rock-salt CsBr by PBE → frequency of the highest optical mode at Γ in the computed cell 63.66 1/cm